| compound | system | functional | remark | ¹⁷O C_Q [MHz] |
|---|---|---|---|---|
| melt-quenched amorphous InGaZnO4 (quench rate 270 K/ps) | O atom (bonded to 1 In, 1 Ga and 2 Zn; 3.09 Å from the defect) at interstitial H (charge -1; as a hydroxyl; nearest metals Ga at 2.3 Å, Ga at 2.3 Å, Zn at 2.4 Å, Zn at 2.5 Å and In at 3.2 Å) | LAK on r2SCAN geometries | such values missed their lab check; a learned potential made the glass; metals trap two of the electrons, and in HSE06 such forms are almost never as stable as charge +1; includes a lasting rearrangement of the glass; the sign means little, as η is near 1 | -3.29 |